MN15 run on monoclinic BaSr2CdTe4 (space group P2/m) finished: computed smallest direct gap = 2.405 eV
DFT (PBEsol) run on rhombohedral CdAlSbSe (space group R3m) finished: computed E_gap = 0.40 eV
DFT (PBEsol) run on BaPtCu (space group P-6m2) finished: product of resistivity and electron mean free path in the ab plane = 14.52 10⁻¹⁶ Ω m², ρλ product along [001] = 50.24 10⁻¹⁶ Ω m²
DFT (PBEsol) run on Rb3Bi3Te2SSe3 (space group Cm) finished: lowest zone-center optical phonon frequency (negative if imaginary) = 42.96 1/cm
r2SCAN+SOC run on Cs4Hg2PAs (space group P-6m2) finished: enthalpy of formation = -0.25 eV atom⁻¹
DFT (PBEsol) run on Fr2CaZnI6 (space group P-3m1) (remark: without LO-TO splitting) finished: highest optical phonon frequency at Γ = 214 1/cm
r2SCAN meta-GGA run on monoclinic In2AlP2As (space group Cm) finished: average bond length from In to its 4 closest atoms = 2.569 Å
SevenNet-l3i5 (machine-learned potential) run on rhombohedral Lu2In2S (space group R-3m) finished: compression modulus = 49 GPa
r2SCAN meta-GGA run on trigonal La3P2S (space group P-3m1) finished: bulk resistivity at room temperature = 22.1 μΩ·cm
r2SCAN meta-GGA run on La2ScAlO6 (space group R-3) (remark: without LO-TO splitting) finished: highest optical phonon frequency at Γ = 731 1/cm
r2SCAN meta-GGA run on rhombohedral Pb4SnSe2Te3 (space group R3m) (remark: without LO-TO splitting) finished: highest optical phonon frequency at Γ = 139 1/cm
HSE06+BSE run on ZnAl2O4 spinel, -0.75% uniaxial strain parallel to [110] finished: RI at 589 nm (incl. excitons) = 1.833; vs expt.: unstrained ZnAl2O4 (spinel, Fd-3m): refractive index 1.805 (at 589 nm)
r2SCAN+SOC run on Ir2Hg5 (space group C2/m) finished: density of states within about 0.2 eV of the Fermi energy = 0.549 states/eV per atom
PET-OMat-S+D3(BJ) (machine-learned potential) run on rhombohedral ZnSiN2 (space group R-3m), pressurized to 4 GPa finished: κ_l,avg (300 K) = 15.00 W/m·K, lattice thermal conductivity κ_⊥ (normal to c) at 300 K = 18.07 W/m·K, phonon thermal conductivity along the c-axis at 300 K = 8.883 W/m·K, κ_l,avg (300 K, no isotope scattering) = 15.51 W/m·K
PET-MAD-S 1.6 (machine-learned potential) run on tetragonal Sr4MgS5 (space group I4/mmm) finished: cell volume per atom = 25.9 A^3/atom
PBEsol+D3(BJ) run on rhombohedral Ba2AuN (space group R-3m) finished: enthalpy of formation = -0.73 eV atom⁻¹
evGW0@r2SCAN run on rhombohedral Cd2Zn2S3Se (space group R3m) finished: computed E_gap = 2.43 eV
HSE06 hybrid DFT run on tetragonal LiGaTe2 (space group I4/mcm) finished: lowest zone-center optical phonon frequency (negative if imaginary) = -119.4 1/cm
HSE06 hybrid DFT run on In2Ga2AlAs5 (space group R3m), on the lattice of In2Ga2AlP5 finished: computed smallest direct gap = 1.310 eV
DFT (PBEsol) run on cubic CdThF6 (space group Fm-3m) (remark: without LO-TO splitting) finished: highest optical phonon frequency at Γ = 584 1/cm
PBEsol+DMFT run on rhombohedral Ti2CrN (space group R-3m), lattice fixed to that of Zr2CrN finished: maximum dynamically screened moment of a d shell in the paramagnetic state = 4.793 μ_B, largest instantaneous d-shell magnetic moment = 4.819 μ_B
DFT (PBEsol) run on Li3PS4 (space group I-42m) finished: static k value = 7.0
rVV10 run on trigonal Sn3PtS4Se4 (space group P3m1) finished: cell volume per atom = 23.9 A^3/atom
HSE06 hybrid DFT run on tetragonal Nb5Fe (space group P4/mmm), +1.6% (001) biaxial strain (remark: without LO-TO splitting) finished: highest optical phonon frequency at Γ = 229 1/cm